Simulation summary

DD-r2SCANH with spin-orbit coupling predicts that SnCdF6 in R-3 has a calculated VBM–CBM gap of 9.7 eV.